We ran r²SCAN+U on cubic YbCu2 in Fd-3m and found that its energy of the trivalent state relative to the divalent state is 0.27 eV per ion and its volume contraction on going from the divalent to the trivalent state is 4.3 %.

We ran r²SCAN+rVV10 on tetragonal Mg12AsTe10Br in P-42m and found that its atomic volume is 32.5 Å^3/atom.

We ran r²SCAN+U+rVV10 on monoclinic Fe10O11 in C2 and found that its bulk elastic modulus is 143 GPa.

We ran HSE on rhombohedral CuIn31P31At in R3m and found that its computed band gap Eg is 1.19 eV.

We ran r²SCAN on rhombohedral ZnTaN2 in R3m (remark: the magnetic order is undecided) and found that its net magnetic moment μ is 0.18 μ_B/atom.

When tetragonal Sc4Co2GaGe in P4/mmm is calculated with r²SCAN, the ΔEf is -0.56 eV per atom.

We ran r²SCAN on the (010) surface plane of orthorhombic ZrGeSi in Cmcm and found that its γ_surf is 1.32 J m-2.

When interstitial Cu in triclinic Ga2Al4CrV4SiO24 in P1 is calculated with r²SCAN, the binding energy Eb of one inserted Cu atom is -0.08 eV, the relaxation volume of one Cu interstitial is 6.6 Å³ and the net spin moment change of the simulation cell after inserting one copper atom is 1 μ_B.

We ran r²SCAN on S6O17 in P1 and found that its ΔEf is -1.08 eV per atom.

When rhombohedral Re2Pd3 in R-3m is calculated with r²SCAN, the net magnetic moment μ is 0.00 μ_B/atom.

We ran DD-RSH-CAM with spin-orbit coupling on trigonal SrMg2Se3 in P-3m1 and found that its computed band gap Eg is 3.42 eV.

When cubic Pb2Rh2O7 in Fd-3m is calculated with r²SCAN, the computed minimum direct band gap is 0.75 eV.

We ran r²SCAN+rVV10 on the (001) surface plane of tetragonal Ba4P2S in I-42d and found that its γ_surf is 0.74 J m-2.

We ran r²SCAN+U+rVV10 on orthorhombic titanyl nitrate in I2_12_12_1 and found that its net magnetic moment μ is 0.00 μ_B/atom.

We ran r²SCAN+U on Mn17O4(AsO6)2(AsO4)4 in P-1 and found that its mass per unit volume is 4.82 g/cm^3 and its E_compound − E_competing phases is 6 meV atom⁻¹.

We ran r²SCAN on monoclinic Y2Rh2Si in C2/c and found that its ΔEf is -0.99 eV per atom.